Relaxed structures from a DFT study of the step O-SiMe3* + GaMe3 → O-GaMe2* + SiMe4 (earlier: SiMe3(NMe2) binds at O-H and loses NMe2 as HNMe2) on α-cristobalite SiO2(101) with 4.9 single silanols per nm²

They can include metastable forms, forms that only their symmetry keeps from distorting, and reference structures, such as a clean host or a free molecule. Many lattices were held, and may come from another functional. Learned potentials proposed many of the starting structures, and made any amorphous part.

A slab (2 C, 1 Ga, 21 H, 64 O and 32 Si atoms), relaxed in r2SCAN+rVV10 with the first 40 atoms held:
120
Lattice="12.8567 0 0 -2.0524 12.6918 0 0 0 21" pbc="T T F"
H 7.08 2.814 4.75
H 3.353 5.987 4.75
H -0.375 9.16 4.75
H 8.755 12.333 4.75
H 1.73 0.184 5.224
H 10.859 3.357 5.224
H 7.132 6.53 5.224
H 3.405 9.703 5.224
O 5.86 1.102 6.082
Si 6.589 2.542 6.105
O 2.133 4.275 6.082
Si 2.862 5.715 6.105
O 11.262 7.448 6.082
Si -0.866 8.888 6.105
O 7.535 10.621 6.082
Si 8.264 12.061 6.105
O 9.266 0.518 6.524
O 5.539 3.691 6.524
O 1.812 6.864 6.524
O 10.942 10.037 6.524
Si 2.254 0.294 6.593
O 0 2.816 6.648
Si 11.383 3.467 6.593
O 9.129 5.989 6.648
Si 7.656 6.64 6.593
O 5.402 9.162 6.648
Si 3.929 9.813 6.593
O 1.675 12.335 6.648
O 2.383 1.84 7.04
O 11.512 5.013 7.04
O 7.785 8.186 7.04
O 4.058 11.358 7.04
Si 5.232 0.017 7.095
Si 1.505 3.19 7.095
Si 10.634 6.363 7.095
Si 6.907 9.536 7.095
O 7.806 2.577 7.164
O 4.078 5.75 7.164
O 0.351 8.923 7.164
O 9.48 12.096 7.164
Si 9.105 1.718 7.606
O 10.408 2.674 7.618
Si 5.377 4.892 7.609
O 6.682 5.846 7.617
Si 1.651 8.068 7.609
O 2.958 9.018 7.614
Si 10.78 11.238 7.605
O -0.776 12.196 7.615
O 5.262 0.657 8.573
O 1.512 3.834 8.573
O 10.641 6.996 8.579
O 6.948 10.183 8.568
O 8.909 1.144 9.109
O 5.178 4.337 9.116
O 1.46 7.532 9.123
O 10.581 10.662 9.102
O 5.465 8.503 9.949
Si 4.544 0.41 9.994
O 0.01 2.204 9.994
Si 0.822 3.609 10.009
O 9.165 5.35 10.008
Si 9.957 6.766 10.017
Si 6.246 9.923 9.986
O 1.696 11.697 9.953
O 3.552 1.646 10.295
O -0.173 4.839 10.332
O 8.943 7.984 10.338
O 5.21 11.129 10.283
Si 11.046 10.889 10.64
Si 9.355 1.354 10.654
Si 5.614 4.54 10.666
Si 1.899 7.771 10.669
O 10.827 0.766 10.934
O 7.09 3.949 10.935
O 3.373 7.166 10.938
O -0.346 10.286 10.909
O 9.443 2.919 11.037
O -1.708 12.463 10.99
O 5.71 0.421 11.132
Si 12.379 1.15 11.136
O 1.982 3.617 11.137
O 5.716 6.105 11.061
Si 4.93 7.511 11.126
O 2.011 9.327 11.074
O 7.382 9.964 11.138
Si 8.642 4.316 11.153
O 11.11 6.796 11.153
Si 1.193 10.73 11.182
Si 4.975 12.24 11.431
Si 3.294 2.729 11.474
Si -0.411 5.946 11.495
Si 8.714 9.108 11.487
O 8.297 0.534 11.581
O 4.561 3.733 11.596
O 0.845 6.959 11.597
O 9.975 10.113 11.582
O 5.212 8.274 12.549
O 1.462 11.512 12.547
O -0.218 1.826 12.598
O 8.892 5.001 12.612
O 2.923 1.939 12.847
H 4.952 10.472 12.829
O 4.645 11.397 12.825
H 3.214 1.015 12.908
H 0.701 1.787 12.905
H 9.805 4.963 12.934
O -0.754 5.204 12.905
H 6.121 8.2 12.882
O 8.351 8.382 12.903
H -0.364 4.337 13.062
H 8.743 7.518 13.076
H 2.821 8.818 13.761
Ga 2.716 11.363 13.945
H 5.332 1.162 14.095
C 2.821 9.529 14.589
C 4.991 0.404 14.806
H 1.949 9.321 15.215
H 3.716 9.357 15.191
H 4.062 0.762 15.255
H 5.74 0.322 15.597

A slab (2 C, 1 Ga, 21 H, 64 O and 32 Si atoms), relaxed in rev-vdW-DF2 with the first 40 atoms held:
120
Lattice="12.8567 0 0 -2.0524 12.6918 0 0 0 21" pbc="T T F"
H 7.08 2.814 4.75
H 3.353 5.987 4.75
H -0.375 9.16 4.75
H 8.755 12.333 4.75
H 1.73 0.184 5.224
H 10.859 3.357 5.224
H 7.132 6.53 5.224
H 3.405 9.703 5.224
O 5.86 1.102 6.082
Si 6.589 2.542 6.105
O 2.133 4.275 6.082
Si 2.862 5.715 6.105
O 11.262 7.448 6.082
Si -0.866 8.888 6.105
O 7.535 10.621 6.082
Si 8.264 12.061 6.105
O 9.266 0.518 6.524
O 5.539 3.691 6.524
O 1.812 6.864 6.524
O 10.942 10.037 6.524
Si 2.254 0.294 6.593
O 0 2.816 6.648
Si 11.383 3.467 6.593
O 9.129 5.989 6.648
Si 7.656 6.64 6.593
O 5.402 9.162 6.648
Si 3.929 9.813 6.593
O 1.675 12.335 6.648
O 2.383 1.84 7.04
O 11.512 5.013 7.04
O 7.785 8.186 7.04
O 4.058 11.358 7.04
Si 5.232 0.017 7.095
Si 1.505 3.19 7.095
Si 10.634 6.363 7.095
Si 6.907 9.536 7.095
O 7.806 2.577 7.164
O 4.078 5.75 7.164
O 0.351 8.923 7.164
O 9.48 12.096 7.164
Si 9.106 1.714 7.628
O 10.417 2.675 7.649
Si 5.378 4.887 7.632
O 6.691 5.847 7.648
Si 1.652 8.064 7.632
O 2.968 9.018 7.646
Si 10.78 11.233 7.628
O -0.766 12.195 7.646
O 5.271 0.66 8.587
O 1.517 3.845 8.584
O 10.646 7.006 8.59
O 6.952 10.191 8.579
O 8.895 1.133 9.14
O 5.163 4.326 9.149
O 10.559 10.648 9.132
O 1.443 7.525 9.157
Si 4.544 0.404 10.014
O 0.021 2.178 10.006
Si 0.817 3.605 10.026
O 9.169 5.327 10.021
Si 9.949 6.764 10.033
O 5.472 8.479 9.966
Si 6.239 9.922 10.003
O 1.702 11.673 9.976
O 3.527 1.643 10.297
O -0.206 4.83 10.345
O 8.908 7.977 10.349
O 5.176 11.123 10.294
Si 9.364 1.33 10.694
Si 5.62 4.513 10.71
Si 1.902 7.749 10.714
Si 11.05 10.859 10.679
O -0.339 10.222 10.924
O 10.841 0.711 10.956
O 7.101 3.893 10.962
O 3.381 7.113 10.964
O -1.665 12.439 11.05
O 9.487 2.901 11.098
O 5.754 6.085 11.125
O 2.047 9.309 11.147
O 5.701 0.435 11.178
Si 12.396 1.129 11.174
O 1.976 3.637 11.173
Si 8.655 4.297 11.192
O 11.1 6.818 11.188
Si 4.941 7.492 11.167
O 7.372 9.988 11.175
Si 1.195 10.712 11.225
Si 3.276 2.709 11.51
Si -0.432 5.931 11.534
Si 8.693 9.093 11.526
Si 4.962 12.223 11.476
O 8.302 0.512 11.639
O 9.977 10.085 11.643
O 4.564 3.705 11.66
O 0.847 6.933 11.659
O -0.214 1.832 12.641
O 5.209 8.283 12.595
O 1.426 11.527 12.596
O 8.894 5.013 12.654
H 4.921 10.413 12.848
H 3.133 0.926 12.876
H 0.719 1.795 12.948
O 2.876 1.878 12.868
O -0.808 5.167 12.941
H 6.131 8.211 12.93
O 8.298 8.343 12.938
O 4.629 11.355 12.869
H 9.817 4.972 12.981
H -0.44 4.273 13.077
H 8.665 7.451 13.087
H 2.764 8.78 13.83
Ga 2.67 11.341 14.03
H 5.323 1.144 14.155
C 2.738 9.493 14.665
C 4.988 0.39 14.883
H 4.06 0.756 15.348
H 1.835 9.293 15.264
H 3.617 9.321 15.305
H 5.754 0.297 15.667

A slab (2 C, 1 Ga, 21 H, 64 O and 32 Si atoms), relaxed in PBEsol with the first 40 atoms held:
120
Lattice="12.8567 0 0 -2.0524 12.6918 0 0 0 21" pbc="T T F"
H 7.08 2.814 4.75
H 3.353 5.987 4.75
H -0.375 9.16 4.75
H 8.755 12.333 4.75
H 1.73 0.184 5.224
H 10.859 3.357 5.224
H 7.132 6.53 5.224
H 3.405 9.703 5.224
O 5.86 1.102 6.082
Si 6.589 2.542 6.105
O 2.133 4.275 6.082
Si 2.862 5.715 6.105
O 11.262 7.448 6.082
Si -0.866 8.888 6.105
O 7.535 10.621 6.082
Si 8.264 12.061 6.105
O 9.266 0.518 6.524
O 5.539 3.691 6.524
O 1.812 6.864 6.524
O 10.942 10.037 6.524
Si 2.254 0.294 6.593
O 0 2.816 6.648
Si 11.383 3.467 6.593
O 9.129 5.989 6.648
Si 7.656 6.64 6.593
O 5.402 9.162 6.648
Si 3.929 9.813 6.593
O 1.675 12.335 6.648
O 2.383 1.84 7.04
O 11.512 5.013 7.04
O 7.785 8.186 7.04
O 4.058 11.358 7.04
Si 5.232 0.017 7.095
Si 1.505 3.19 7.095
Si 10.634 6.363 7.095
Si 6.907 9.536 7.095
O 7.806 2.577 7.164
O 4.078 5.75 7.164
O 0.351 8.923 7.164
O 9.48 12.096 7.164
Si 9.108 1.717 7.624
O 10.415 2.676 7.637
Si 5.379 4.89 7.628
O 6.689 5.847 7.636
Si 1.653 8.067 7.628
O 2.966 9.018 7.634
Si 10.781 11.236 7.623
O -0.768 12.195 7.635
O 5.269 0.644 8.588
O 1.518 3.833 8.583
O 10.646 6.997 8.588
O 6.946 10.183 8.578
O 8.914 1.158 9.143
O 10.57 10.674 9.135
O 5.179 4.354 9.155
O 1.454 7.554 9.161
Si 4.542 0.401 10.014
O 0.005 2.185 10.003
Si 0.817 3.599 10.022
O 9.151 5.336 10.013
Si 9.946 6.759 10.026
O 5.45 8.489 9.962
Si 6.232 9.919 10
O 1.682 11.685 9.989
O 3.544 1.651 10.286
O -0.192 4.833 10.331
O 8.918 7.98 10.334
O 5.184 11.126 10.292
Si 9.341 1.364 10.706
Si 5.594 4.55 10.723
Si 1.872 7.782 10.726
Si 11.021 10.889 10.691
O 10.818 0.783 11.017
O 7.076 3.969 11.021
O 3.353 7.181 11.014
O -0.367 10.284 10.973
O 9.424 2.929 11.118
O 5.69 6.116 11.149
O -1.726 12.462 11.076
O 5.7 0.429 11.17
Si 12.38 1.171 11.197
O 1.972 3.623 11.166
Si 8.637 4.343 11.21
O 11.094 6.804 11.177
Si 4.916 7.538 11.185
O 1.985 9.335 11.175
O 7.367 9.976 11.163
Si 1.171 10.752 11.25
Si 3.275 2.705 11.499
Si -0.438 5.922 11.518
Si 8.685 9.084 11.51
Si 4.959 12.221 11.47
O 8.287 0.52 11.63
O 0.823 6.939 11.649
O 9.954 10.088 11.634
O 4.544 3.717 11.652
O -0.171 1.895 12.638
O 8.931 5.079 12.649
O 5.229 8.347 12.589
O 1.436 11.578 12.607
H 3.132 0.909 12.847
O 2.869 1.863 12.846
H 4.886 10.402 12.823
H 0.779 1.853 12.9
O -0.822 5.142 12.911
H 9.877 5.055 12.922
H 6.171 8.288 12.878
O 8.278 8.319 12.907
O 4.621 11.357 12.858
H -0.488 4.227 13.007
H 8.602 7.401 13.012
H 2.839 8.837 13.857
Ga 2.696 11.392 14.013
H 5.301 1.201 14.149
C 2.765 9.569 14.675
C 4.992 0.426 14.867
H 1.841 9.359 15.24
H 4.058 0.765 15.345
H 3.62 9.424 15.355
H 5.766 0.345 15.647
